DFT results

## Ga<sub>6</sub>AlInAs<sub>7</sub>Sb (Cm), uniaxial strain ε = -1.5% along [001]
r²SCAN results
cell volume per atom: 23.9 Å³ per atom

## Y<sub>2</sub>RePt<sub>3</sub>Si<sub>4</sub> (P-4m2)
LDA results
cell volume per atom: 16.6 Å³ per atom